{"compound": "Sn (100)–ThO2 (111) (fluorite type) interface", "method": "r²SCAN+rVV10", "remark": "this method failed a lab check: a work of adhesion's change between two substrates", "W_sep [J/m2]": 0.540, "W_adh (upper limit 2 × metal surface energy) [J/m2]": 0.539, "Young contact angle θ_Y [degrees]": 95.3}